crystal	space group	case	theory	remark	expansion normal to the sheet [Å]
copper (Cu)	Fm-3m, No. 225	decohesion at a (100) layer of tin atoms substituting for copper, Γ_Sn = 3.92 nm⁻² (1 per 4 primitive 2D cells), cell charge q = 0, cleavage between atomic planes spaced by 1.79 Å, pre-cleavage state with Sn in the host	DFT (r2SCAN)	estimated from the stress that remains	0.32